{"formula": "anatase HfO2", "sg": "I41/amd, tetragonal", "case": "(001) facet, slab thickness = 5.3 Å", "xc": "r2SCAN meta-GGA", "ionization potential (IP) [eV]": 6.12}
{"formula": "BaPd2P2", "sg": "Fmmm, orthorhombic", "case": "arsenic-for-phosphorus substitution (4-fold site), 1/12 substitution", "xc": "DFT (PBEsol)", "a-axis length [Å]": 6.155, "unit cell dimension b [Å]": 6.171, "unit cell dimension c [Å]": 19.96, "⟨d⟩ from the doped site to its 4 NNs [Å]": 2.517, "atomic volume change ΔΩ/Ω_0 [%]": 0.572}
{"formula": "Sr3Hf2TaO9", "sg": "P4/mmm, tetragonal", "case": "nitrogen-for-oxygen substitution (site 2 of 4), 1/18 substitution", "xc": "MACE-MPA-0 (machine-learned potential)", "substitution energy [eV]": 2.71}
{"formula": "Ni3Al4", "sg": "C2/m, monoclinic", "xc": "MACE-MPA-0 (machine-learned potential)", "lowest optical phonon frequency at Γ (imaginary shown as negative) [1/cm]": 117.6}
{"formula": "Ti3VO8", "sg": "Cmmm, orthorhombic", "case": "bismuth-for-titanium substitution (site 1 of 2), 1/6 substitution", "xc": "vdW-DF-cx", "remark": "doubtful: it includes the strain energy of another functional's geometry", "substitution energy [eV]": 7.09}
{"formula": "orthorhombic SiS2", "case": "neutral sulfur on the silicon site, 36-atom simulation cell", "xc": "r2SCAN+D3(BJ)", "average outward movement of the atoms coordinating the defect site [Å]": -0.007, "largest host-atom relaxation distance [Å]": 0.722}
{"formula": "Li6MgF8", "sg": "Fm-3m", "case": "neutral F vacancy (5-fold site), 30-atom cell", "xc": "B3LYP", "calculated maximum gap around the Fermi energy [eV]": 6.579, "calculated HOMO-LUMO gap [eV]": 2.277, "total spin magnetic moment of the cell [μB]": 1, "largest on-site spin moment [μB]": 0.071}
{"formula": "4H-Ge", "case": "(10-10) facet, H-capped slab of thickness 3.5 Å", "xc": "r2SCAN meta-GGA", "slab thickness between the outermost non-H nuclei [Å]": 2.190, "minimum interatomic distance excluding H atoms [Å]": 2.420}
{"formula": "Sn3SSe3Te2", "case": "two-dimensional crystal", "xc": "DFT-LDA", "remark": "doubtful", "ionization potential (IP) [eV]": 5.61}
{"formula": "cubic perovskite LiBaF3", "case": "cobalt-for-lithium substitution, 1/8 substitution", "xc": "MS2", "total spin magnetic moment of the cell [μB]": 2, "largest on-site spin moment [μB]": 1.913}
{"formula": "MoP", "sg": "P-6m2", "case": "(11-20) surface, 9.7 Å film", "xc": "DFT (PBE)", "avg. NN distance r_NN [Å]": 2.428, "film thickness (nucleus to nucleus) [Å]": 8.403, "minimum distance between any two atoms [Å]": 2.379}
{"formula": "LaGe2TaO8", "sg": "I-4m2, tetragonal", "xc": "DFT (PBEsol)", "cell volume per atom [A^3/atom]": 12.6}